According to HSE06 on r2SCAN+rVV10 geometries, a substrate-free ultrathin film of anatase-type TiO2 (parent space group I41/amd, (110) orientation, 18 cation layers) (clean slab) (remark: not checked against measurements; these methods wrongly put other TiO2 phases below rutile) has an energy above the bulk P42/mnm rutile phase of 125.7 meV per cation and a ΔE_bulk of the parent crystal vs. rutile (P42/mnm) of -91.7 meV per cation.